Calculated properties

With r²SCAN, we obtain for a Ga atom (bonded to 5 O; 3.77 Å from the defect) at an O vacancy holding one H (charge -1; as H on metal; the missing O was bonded to 4 In; nearest metals Ga at 1.7 Å, In at 1.7 Å, In at 1.8 Å, In at 3.2 Å and Zn at 3.6 Å) in amorphous phase of In-Ga-Zn-O with 4:1:1 cation stoichiometry (remark: such values missed their lab check; a learned potential made the glass; it may ionize in a larger cell; metals trap two of the electrons, and in HSE06 such forms are almost never as stable as charge +1) a C_Q(⁷¹Ga) of -15.1 MHz and an electric-field-gradient (EFG) asymmetry η of 0.43.
With r²SCAN, we obtain for a Ga atom (bonded to 4 O; 3.80 Å from the defect) (the lower in coupling of 2 such) at an O vacancy holding one H (charge -1; as H on metal; the missing O was bonded to 4 Zn; nearest metals Zn at 1.6 Å, Zn at 1.8 Å, Zn at 1.9 Å, Zn at 2.1 Å and Zn at 2.9 Å) in amorphous gallium-zinc oxide (1:2 Ga:Zn) (remark: such values missed their lab check; a learned potential made the glass; it may ionize in a larger cell; metals trap two of the electrons, and in HSE06 such forms are almost never as stable as charge +1) a C_Q(⁷¹Ga) of -11.2 MHz and an electric-field-gradient (EFG) asymmetry η of 0.08.
With HSE06 on r2SCAN geometries, we obtain for a Ga atom (bonded to 4 O; 3.43 Å from the defect) at interstitial H (charge -1; as H on metal; nearest metals Zn at 1.6 Å, Zn at 1.8 Å, In at 2.9 Å, Zn at 3.0 Å and In at 3.3 Å) in amorphous phase of In-Ga-Zn-O with 1:1:4 cation stoichiometry (remark: such values missed their lab check; a learned potential made the glass; usually not the lowest form at this charge) a C_Q(⁷¹Ga) of -18.9 MHz.
Calculations on a Ga atom (bonded to 4 O; 3.67 Å from the defect) at interstitial H (charge +1; as a hydroxyl; nearest metals Ga at 2.4 Å, Ga at 2.5 Å, Ga at 2.7 Å, Ga at 3.1 Å and Ga at 3.3 Å) in Ga2O3 with an amorphous structure with HSE06 on r2SCAN geometries (remark: such values missed their lab check; a learned potential made the glass; includes a lasting rearrangement of the glass; the sign means little, as η is near 1) yield a C_Q(⁷¹Ga) of 23.0 MHz.